Calculated properties

Calculations on LaBiO2Se (P2_1/m) with DFT-PBEsol (remark: doubtful) yield a hole mass (harmonic mean over directions) of 0.810 m_e. With r2SCAN+D4, we obtain for SrZn2P2 (I4/mmm) a hole mass (harmonic mean over directions) of 0.328 m_e. With DFT-r2SCAN, we obtain for K2Mg2AsBi (P4mm) (remark: doubtful) a hole mass (harmonic mean over directions) of 0.531 m_e. With LAK, we obtain for FrICl2 (R-3m) a hole mass (harmonic mean over directions) of 1.698 m_e. Calculations on ordered Ba0.75Sr0.25O (Cmmm) with DFT-HSE06 yield a hole mass (harmonic mean over directions) of 0.919 m_e, a shear modulus (Hill average) of 41.20 GPa, a Young's modulus (Hill average) of 105.2 GPa, a Poisson's ratio (Hill average) of 0.277, a longitudinal speed of sound in a polycrystal of 4.795 km/s and a transverse speed of sound in a polycrystal of 2.664 km/s. With r2SCAN+D3(BJ), we obtain for Be3Se2S (C2/m) a hole mass (harmonic mean over directions) of 0.629 m_e, a shear modulus (Hill average) of 22.35 GPa, a Young's modulus (Hill average) of 56.25 GPa, an energy of mixing from BeSe and BeS in the P-3m1 structure of 2.797 meV/atom and a Poisson's ratio (Hill average) of 0.258. Calculations on Al4P2BiAs (I-4) with DFT-PBEsol yield a hole mass (harmonic mean over directions) of 0.238 m_e, a shear modulus (Hill average) of 37.19 GPa, a Young's modulus (Hill average) of 94.77 GPa, a highest zone-centre vibration of the computed cell of 419.0 cm⁻¹, an energy of mixing from Al2PBi and Al2PAs in the I-42d structure of 21.73 meV/atom and a Poisson's ratio (Hill average) of 0.274. Calculations on Li2MgZrS4 (P2/m) with DFT-PBEsol yield a hole mass (harmonic mean over directions) of 0.680 m_e, a shear modulus (Hill average) of 37.03 GPa, a Young's modulus (Hill average) of 91.33 GPa, a highest zone-centre vibration of the computed cell of 359.9 cm⁻¹, a Poisson's ratio (Hill average) of 0.233 and a longitudinal speed of sound in a polycrystal of 5.876 km/s. Calculations on BiAs7Se12 (Pm) with DFT-PBEsol yield a hole mass (harmonic mean over directions) of 0.339 m_e. With SOGGA11, we obtain for YInCu2Sn2S6 (C2) a hole mass (harmonic mean over directions) of 1.010 m_e and a median energy of the optical transitions of 3.649 eV. With DFT-PBEsol, we obtain for BiSbGeO5 (Cm) (remark: doubtful) a hole mass (harmonic mean over directions) of 3.017 m_e. Calculations on Y6S3Te2Se4 (P1) with rev-vdW-DF2 yield a hole mass (harmonic mean over directions) of 0.956 m_e and an energy of mixing from Y2SSe2 and Y2STe2 in the R3m structure of 12.62 meV/atom. Calculations on MgHfTiO5 (Cmc2_1) with DFT-PBEsol yield a hole mass (harmonic mean over directions) of 1.054 m_e and an energy of mixing from MgTi2O5 and MgHf2O5 in the Cmcm structure of 11.31 meV/atom. With rVV10, we obtain for Sb6S4Te5 (Cm) (remark: doubtful: the gap is so narrow that the bands may be inverted) a hole mass (harmonic mean over directions) of 0.213 m_e. Calculations on Al4ZrTi2O12 (R-3) with DFT-r2SCAN yield a hole mass (harmonic mean over directions) of 1.648 m_e and an energy of mixing from Al4Ti3O12 and Al4Zr3O12 in the R-3 structure of -30.41 meV/atom. With DFT (LDA), we obtain for Cs2CdAsH (P2_1/m) (remark: doubtful) a hole mass (harmonic mean over directions) of 3.002 m_e. With r2SCAN+rVV10, we obtain for SrCaAuP (Cm) (remark: doubtful) a hole mass (harmonic mean over directions) of 1.679 m_e. With DFT (LDA), we obtain for ordered Cs0.2Rb0.8I (R-3m) a hole mass (harmonic mean over directions) of 1.137 m_e. Calculations on a 2D sheet of GeO (Imm2) (4 layers) with r2SCAN+rVV10 yield a hole mass (harmonic mean over directions) of 2.931 m_e. With SG4, we obtain for Bi2WO6 (C2/m) (remark: doubtful) a hole mass (harmonic mean over directions) of 1.978 m_e. Calculations on Cs2Ca2H2Cl3F (Fmmm) with MS0 yield a hole mass (harmonic mean over directions) of 1.171 m_e. Calculations on HfZrSe4I4 (P1) with GLLB-SC yield a hole mass (harmonic mean over directions) of 1.235 m_e. Calculations on AlVO4 (Cmcm) with DFT-PBEsol yield a hole mass (harmonic mean over directions) of 1.871 m_e, a shear modulus (Hill average) of 70.15 GPa, a Young's modulus (Hill average) of 174.6 GPa, a Poisson's ratio (Hill average) of 0.244 and a longitudinal speed of sound in a polycrystal of 7.551 km/s. With r2SCAN+D3(BJ), we obtain for ordered BiI2.5Br0.5 (P1) a hole mass (harmonic mean over directions) of 1.059 m_e, a shear modulus (Hill average) of 6.04 GPa, a Young's modulus (Hill average) of 15.20 GPa, an energy of mixing from BiBr3 and BiI3 in the R-3 structure of 3.153 meV/atom and a Poisson's ratio (Hill average) of 0.259.